1. CaZnTeS in P3m1, (0001) surface plane: r2SCAN (remark: may be polar) surface energy 0.48 J/m²
2. Cu₂MoO₅ in C2/m: harmonic phonons (r²SCAN+U, with PBEsol+U's Born charges) lowest optical phonon at Γ (negative if imaginary) by r2SCAN+U 61 cm⁻¹, highest phonon at Γ without the LO shift by r2SCAN+U 948 cm⁻¹, lowest phonon among the waves that double the cell (negative if imaginary) by r2SCAN+U 30 cm⁻¹, most imaginary phonon (negative, or 0 if there is none) by r2SCAN+U 0 cm⁻¹, top of the phonon spectrum by r2SCAN+U 998 cm⁻¹, mean phonon frequency by r2SCAN+U 358 cm⁻¹